monoclinic Li2SnPbSe3 [Cm, monoclinic]
functional: optB88-vdW
harmonic average of the effective mass of holes over crystal directions: 0.544 m₀
highest phonon frequency at q = 0 for the cell used in the calculation: 372.4 cm⁻¹

orthorhombic Nb3In [Cmcm, orthorhombic]
functional: r2SCAN
enthalpy of formation: -0.08 eV atom⁻¹

monoclinic Ge3S5Se [Cm, monoclinic]
functional: r2SCAN+rVV10
remark: without LO-TO splitting
highest optical phonon frequency at Γ: 387 cm⁻¹

orthorhombic BaAs2InS4 [I222, orthorhombic]
functional: PET-OMat-S (machine-learned potential)
volume: 25.4 Å³ per atom

Ti3NbCu2 [P4/mmm]
functional: LDA
DOS near EF (about ±0.2 eV): 1.470 states/eV per atom

monoclinic Cu2InGaSe2Te2 [C2, monoclinic], -3% biaxial strain in the (001) plane
functional: PET-OMAD-S (machine-learned potential)
lowest optical phonon frequency at Γ (imaginary shown as negative): 44.51 cm⁻¹

monoclinic Ba3In2P4 [C2/c, monoclinic]
functional: PBEsol
volume: 29.2 Å³ per atom

rhombohedral AsSeCl [R3m, rhombohedral]
functional: HSE06+D3(BJ)
calculated bandgap: 1.70 eV

MgLuNO [P4/mmm]
functional: PBEsol
remark: doubtful
ε(0): 46.4

tetragonal SrZn4Si3 [P4/mmm, tetragonal], on the lattice of CaZn4Si3
functional: PBEsol
DOS near EF (about ±0.2 eV): 0.214 states/eV per atom

tetragonal LaNiO2 [P4/mmm, tetragonal]
functional: PBEsol
DOS near EF (about ±0.2 eV): 0.315 states/eV per atom
average Fermi velocity: 4.856 10⁵ m/s
largest atomic spin magnetic moment: 0.077 Bohr magnetons
spin polarization P close to the Fermi level: -6.69 %

tetragonal LiYS2 [I41/amd, tetragonal]
functional: LAK
remark: doubtful: it includes the strain energy of another functional's geometry
enthalpy of formation: -2.14 eV atom⁻¹